- reaction Al(dmap)Cl* → AlCl* + dmap* on Al-terminated θ-CuAl2(001), dmap: 1-dimethylamino-2-propoxide: harmonic transition-state theory on optB88-vdW//rev-vdW-DF2 (remark: the same calculation in rev-vdW-DF2 missed its lab check on barriers; DFT didn't follow the whole path) log10 of the forward rate constant in s⁻¹ (200 °C) 0.6, log10 of the forward rate constant in s⁻¹ (300 °C) 2.7, log10 of the forward rate constant in s⁻¹ (400 °C) 4.2, log10 of the backward rate constant in s⁻¹ (300 °C, per site at unit coverages) 6.8